Ti on Al's site next to Zr on Al's site in wurtzite AlN (space group P63mc) (charge 0, spin 1, about Cs symmetry, nucleus: Al with 4 N at 1.86 to 1.89 Å, 5.46 Å from the atom with the most spin, mean of 2 alike) was studied in HSE (remark: the ground state is unsure; the isotropic part lacks core polarization), where its isotropic component of the aluminum-27 hyperfine interaction equals 5.74 MHz and its ²⁷Al anisotropic hyperfine constant b (A∥ = a + 2b) equals 0.46 MHz. Within HSE, an aluminum vacancy defect neighboring hafnium on the aluminum site in alpha-alumina (charge -3, spin 1/2, about C1 symmetry, nucleus: Al with 6 O at 1.85 to 2.01 Å, 3.62 Å from the atom with the most spin) (remark: the isotropic part lacks core polarization) is found to have an isotropic component of the aluminum-27 hyperfine interaction of 30.3 MHz and a ²⁷Al anisotropic hyperfine constant b (A∥ = a + 2b) of 1.51 MHz.